Computed values

orthorhombic lithium metagermanate (space group No. 36) by r²SCAN → largest longitudinal piezoelectric stress coefficient 1.09 C/m², largest longitudinal piezoelectric strain coefficient 11.0 pC/N, largest longitudinal piezoelectric voltage coefficient 135.5 mV m/N, largest piezoelectric shear coefficient 13.7 pC/N, hydrostatic piezoelectric coefficient 1.3 pC/N, largest coupling of a longitudinal thickness vibration 11.3 %